1. Ba₃MnSb₂O₆ in P3̄m1, #164, (101̄0) surface, d_slab = 5.0 Å: DFT (PBEsol) ⟨d_NN⟩ 2.093 angstrom, geometric slab thickness excluding atomic radii 4.095 angstrom, closest atom–atom distance 1.835 angstrom
2. Sc₂Zr₂O₇ in C2/m, #12, (010) surface, d_slab = 13.3 Å: hybrid DFT (HSE06) ⟨d_NN⟩ 1.978 angstrom, geometric slab thickness excluding atomic radii 12.49 angstrom, closest atom–atom distance 1.922 angstrom
3. BaAgBiTe3 in P21/m, (010) surface, 9.0 Å film: hybrid DFT (HSE06) ⟨d_NN⟩ 2.954 angstrom, geometric slab thickness excluding atomic radii 8.017 angstrom, closest atom–atom distance 2.758 angstrom
4. Ga₃Al₂NP₄ in Cm, #8, (010) surface, d_slab = 5.6 Å: hybrid DFT (HSE06) ⟨d_NN⟩ 2.152 angstrom, geometric slab thickness excluding atomic radii 4.296 angstrom, closest atom–atom distance 1.801 angstrom
5. ZrMoN₂ in Pnma, #62, (010) surface, d_slab = 6.1 Å: DFT (r2SCAN) ⟨d_NN⟩ 2.062 angstrom, geometric slab thickness excluding atomic radii 4.566 angstrom, closest atom–atom distance 2.017 angstrom
6. In₂Au₂Sn in P2₁/m, #11, (010) surface, d_slab = 7.1 Å: DFT (r2SCAN) ⟨d_NN⟩ 2.784 angstrom, geometric slab thickness excluding atomic radii 5.179 angstrom, closest atom–atom distance 2.711 angstrom
7. TiPt in P4/mmm, #123, (110) surface, d_slab = 9.8 Å: DFT (r2SCAN) ⟨d_NN⟩ 2.736 angstrom, geometric slab thickness excluding atomic radii 8.329 angstrom, closest atom–atom distance 2.684 angstrom
8. SrScSb in P4/nmm, #129, (100) surface, d_slab = 9.0 Å: DFT (r2SCAN) ⟨d_NN⟩ 3.111 angstrom, geometric slab thickness excluding atomic radii 7.294 angstrom, closest atom–atom distance 2.899 angstrom
9. Sc₃Cu₂Al in P4/mmm, #123, (101) surface, d_slab = 12.3 Å: DFT (r2SCAN) ⟨d_NN⟩ 2.721 angstrom, geometric slab thickness excluding atomic radii 10.99 angstrom, closest atom–atom distance 2.596 angstrom
10. LiNbFeSn in F4̄3m, #216, (110) surface, d_slab = 8.6 Å: DFT (r2SCAN) ⟨d_NN⟩ 2.610 angstrom, geometric slab thickness excluding atomic radii 9.253 angstrom, closest atom–atom distance 2.471 angstrom
11. Co₂AgCu₂Al₅ in Cm, #8, (010) surface, d_slab = 8.0 Å: DFT (r2SCAN) ⟨d_NN⟩ 2.410 angstrom, geometric slab thickness excluding atomic radii 6.317 angstrom, closest atom–atom distance 2.341 angstrom
12. La₂Au₂Al in P4/mbm, #127, (101) surface, d_slab = 10.8 Å: DFT (r2SCAN) ⟨d_NN⟩ 2.888 angstrom, geometric slab thickness excluding atomic radii 9.636 angstrom, closest atom–atom distance 2.621 angstrom
13. TaW₂Mo₄ in Cm, #8, (010) surface, d_slab = 4.7 Å: DFT (r2SCAN) ⟨d_NN⟩ 2.539 angstrom, geometric slab thickness excluding atomic radii 3.053 angstrom, closest atom–atom distance 2.435 angstrom
14. Co₂PdNi₂, slab model of the (101̄1) surface, slab thickness of about 9 Å, indexed in the ordered cell, Pd atoms nearest the surface replaced with Pt: DFT (PBEsol) ⟨d_NN⟩ 2.411 angstrom, vertical height h between the lowest and highest atoms 7.796 angstrom, distance from a substituted site to the nearest host atom in the film 2.520 angstrom
15. ScVB₄ in P6/mmm, #191, (112̄0) surface, d_slab = 7.6 Å: DFT (r2SCAN) ⟨d_NN⟩ 1.951 angstrom, geometric slab thickness excluding atomic radii 6.471 angstrom, closest atom–atom distance 1.703 angstrom
16. Ir₃InAl₂ in P4/mmm, #123, (110) surface, d_slab = 8.4 Å: DFT (r2SCAN) ⟨d_NN⟩ 2.574 angstrom, geometric slab thickness excluding atomic radii 7.073 angstrom, closest atom–atom distance 2.491 angstrom
17. Fe₄CoSi, slab model of the (101) surface, slab thickness of about 11 Å, indexed in the ordered cell, Fe atoms nearest the surface replaced with Os: DFT (PBEsol) ⟨d_NN⟩ 2.392 angstrom, vertical height h between the lowest and highest atoms 9.711 angstrom, distance from a substituted site to the nearest host atom in the film 2.401 angstrom
18. Nb2W6Mo3 in C2/m, (100) surface, 14.2 Å film: DFT (r2SCAN) ⟨d_NN⟩ 2.644 angstrom, geometric slab thickness excluding atomic radii 12.68 angstrom, closest atom–atom distance 2.517 angstrom
19. HfTiSi₂O₈ in Immm, #71, (001) surface, d_slab = 9.6 Å: hybrid DFT (HSE06) ⟨d_NN⟩ 1.819 angstrom, geometric slab thickness excluding atomic radii 8.846 angstrom, closest atom–atom distance 1.712 angstrom
20. PbSn2S3 in P-3m1, (11-20) surface, 8.2 Å film: DFT (PBEsol) ⟨d_NN⟩ 2.642 angstrom, geometric slab thickness excluding atomic radii 6.474 angstrom, closest atom–atom distance 2.614 angstrom
21. Cs₂SnBrI₃ in Immm, #71, (100) surface, d_slab = 11.5 Å: hybrid DFT (HSE06) ⟨d_NN⟩ 3.224 angstrom, geometric slab thickness excluding atomic radii 9.398 angstrom, closest atom–atom distance 2.716 angstrom
22. LaY₄As₅ in C2/m, #12, (100) surface, d_slab = 11.9 Å: DFT (r2SCAN) ⟨d_NN⟩ 2.790 angstrom, geometric slab thickness excluding atomic radii 10.75 angstrom, closest atom–atom distance 2.676 angstrom
23. TiMnFeCo in F-43m, (110) surface, 6.1 Å film: DFT (r2SCAN) (remark: doubtful) ⟨d_NN⟩ 2.478 angstrom, geometric slab thickness excluding atomic radii 4.365 angstrom, closest atom–atom distance 2.440 angstrom
24. SrCa2Au in P4mm, (110) surface, 8.0 Å film: DFT (r2SCAN) ⟨d_NN⟩ 3.269 angstrom, geometric slab thickness excluding atomic radii 5.632 angstrom, closest atom–atom distance 2.951 angstrom
25. NiTi in P2₁/m, #11, (001) surface, d_slab = 9.3 Å: DFT (r2SCAN) ⟨d_NN⟩ 2.509 angstrom, geometric slab thickness excluding atomic radii 7.178 angstrom, closest atom–atom distance 2.505 angstrom
26. La₂AuCu, slab model of the (110) surface, slab thickness of about 8 Å, indexed in the ordered cell, Au atoms nearest the surface replaced with Hg: DFT (PBEsol) ⟨d_NN⟩ 2.813 angstrom, vertical height h between the lowest and highest atoms 6.582 angstrom, distance from a substituted site to the nearest host atom in the film 2.583 angstrom
27. Fr₂KAlCl₆ in Fm3̄m, #225, (110) surface, d_slab = 15.0 Å: DFT (r2SCAN) ⟨d_NN⟩ 2.660 angstrom, geometric slab thickness excluding atomic radii 14.37 angstrom, closest atom–atom distance 2.248 angstrom
28. VFePt₂ in Pmmn, #59, (100) surface, d_slab = 8.6 Å: DFT (PBEsol) (remark: doubtful) ⟨d_NN⟩ 2.547 angstrom, geometric slab thickness excluding atomic radii 6.464 angstrom, closest atom–atom distance 2.503 angstrom
29. Mg₃La, slab model of the (0001) surface, roughly 8 Å in thickness, outermost La sites occupied by Sc: DFT (PBEsol) ⟨d_NN⟩ 3.155 angstrom, vertical height h between the lowest and highest atoms 5.192 angstrom, distance from a substituted site to the nearest host atom in the film 3.052 angstrom
30. HfNb₂Si₂, slab model of the (100) surface, slab thickness of about 10 Å, indexed in the ordered cell, Nb atoms nearest the surface replaced with Ti: DFT (PBEsol) ⟨d_NN⟩ 2.542 angstrom, vertical height h between the lowest and highest atoms 8.760 angstrom, distance from a substituted site to the nearest host atom in the film 2.536 angstrom
31. GaBNP in C2/m, #12, 2D form, number of layers: 5: r2SCAN+D3(BJ) ⟨d_NN⟩ 1.651 angstrom, vertical height h between the lowest and highest atoms 27.51 angstrom, average interlayer spacing 6.045 angstrom
32. Ba₂Ag in P3̄m1, #164, (101̄0) surface, d_slab = 8.2 Å: DFT (r2SCAN) ⟨d_NN⟩ 3.284 angstrom, geometric slab thickness excluding atomic radii 6.519 angstrom, closest atom–atom distance 3.279 angstrom